DFT results

We ran r²SCAN on Ti3PtN in Imma, #74 and found that its imaginary part of the interband dielectric function at 0.5 eV is 42, its imaginary part of the interband dielectric function at 0.75 eV is 44, its imaginary part of the interband dielectric function at 1 eV is 35, its imaginary part of the interband dielectric function at 1.25 eV is 33, its imaginary part of the interband dielectric function at 1.5 eV is 26 and its imaginary part of the interband dielectric function at 2 eV is 20. When C12H14Cl2N2Zn in C2/c, #15 is calculated with r2SCAN+rVV10, the shortest N–H bond length is 1.02 Å, the shortest H–C bond length is 1.08 Å, the nearest-neighbour spacing d(C–C) is 1.39 Å, the shortest N–Zn bond length is 2.04 Å and the shortest Zn–Cl bond length is 2.25 Å. When Ta3SeI3Br4 in P3m1 is calculated with r2SCAN+rVV10, the avg. Bader charge (Ta) is 1.46 e, the avg. Bader charge (Se) is -0.74 e, the avg. Bader charge (I) is -0.47 e and the avg. Bader charge (Br) is -0.55 e. When C18H14Cl2N2Pd in C2/c, #15 is calculated with r2SCAN+rVV10, the avg. Bader charge (N) is -1.26 e, the avg. Bader charge (H) is 0.09 e, the avg. Bader charge (Pd) is 0.73 e, the avg. Bader charge (C) is 0.09 e and the avg. Bader charge (Cl) is -0.56 e. We ran r²SCAN on Sc2Mg2Ni in I4/mmm, #139 and found that its real permittivity ε′ at 633 nm is -6.4 and its imaginary relative permittivity (2nk) at 633 nm is 17. We ran r2SCAN+rVV10 on Tl2Ac2HfS6 in C2/m, #12 and found that its avg. Bader charge (Tl) is 0.61 e, its avg. Bader charge (Ac) is 2.06 e, its avg. Bader charge (Hf) is 2.26 e and its avg. Bader charge (S) is -1.27 e. We ran r²SCAN on FeRh5 in C2/m, #12 and found that its net magnetic moment μ is 0.00 μB/atom. When LaScO2Te in Cmcm, #63 is calculated with r²SCAN, the atomic volume is 19.7 Å³/atom.